formula; system; theory; remark; stretched C-H bond length in the TS geometry (bond breaking) [Å]; imaginary frequency of the transition state (magnitude, rigid slab) [cm⁻¹]; net atomic Bader charges summed over the adsorbate in the transition state [e]; zero-point energy correction to the forward activation energy [eV]
reaction Ir(MeCp)(cod)* → Ir(cyclo[CCH2CH2CHCHCH2CH2CH])(MeCp)* + H* on Ir(211) precovered with 7.7 NH per nm²; 1.82 nm² cell, cod: 1,5-cyclooctadiene; rev-vdW-DF2; DFT didn't follow the whole path; 1.42; 612; -0.40; -0.14